{"compound": "monoclinic In3GaAs3Bi", "space_group": "Cm", "method": "PET-MAD-S 1.6+D3(BJ) (machine-learned potential)", "Voigt–Reuss–Hill shear modulus [GPa]": 24.05, "polycrystalline Young's modulus (Hill) [GPa]": 62.42, "Poisson's ratio νH in the Hill approximation": 0.297, "longitudinal wave speed cL in a polycrystal [km s⁻¹]": 3.694, "transverse sound velocity vt of the polycrystalline aggregate [km s⁻¹]": 1.983, "elastic Debye temperature θD [K]": 215.2}
{"compound": "HfMnPd6", "space_group": "P4/mmm", "method": "DFT-PBEsol", "Voigt–Reuss–Hill shear modulus [GPa]": 77.50, "polycrystalline Young's modulus (Hill) [GPa]": 204.6, "c11 [GPa]": 250.7, "c12 [GPa]": 156.6, "c13 [GPa]": 160.9, "c33 [GPa]": 248.7}
{"compound": "CdZn2S2Se", "space_group": "R3m", "method": "Stillinger-Weber (force field)", "Voigt–Reuss–Hill shear modulus [GPa]": 33.39, "polycrystalline Young's modulus (Hill) [GPa]": 87.64, "c11 [GPa]": 125.3, "c12 [GPa]": 56.01, "c13 [GPa]": 51.85, "c33 [GPa]": 131.2}
{"compound": "cubic PtIn4", "space_group": "Im-3m", "method": "PET-OMat-S (machine-learned potential)", "Voigt–Reuss–Hill shear modulus [GPa]": 12.67, "polycrystalline Young's modulus (Hill) [GPa]": 35.54, "c11 [GPa]": 82.42, "c12 [GPa]": 50.01, "c44 [GPa]": 10.74, "Poisson's ratio νH in the Hill approximation": 0.403}